[r²SCAN] Ta3W3N4 in P4mm, -1% uniaxial strain along [110]: calculated bandgap energy = 0.0 eV
[PBE+D3(BJ)] lithium tetrabromogallate (LiGaBr4) in No. 65: calculated Eg^dir = 1.117 eV